Calculated properties

* Ag2 Al1 Mn1 S4 [No. 82], neutral vacancy on the Ag sublattice (site 2 of 2), 32-atom supercell, referenced to the pure elements: r²SCAN+rVV10 E_f 1.28 eV
* As3 Ga2 In5 Sb4 [No. 8], neutral antisite Sb on the In sublattice (site 5 of 5), 42-atom supercell, referenced to the pure elements: mBEEF (remark: doubtful: it includes the strain energy of another functional's geometry) E_f 1.47 eV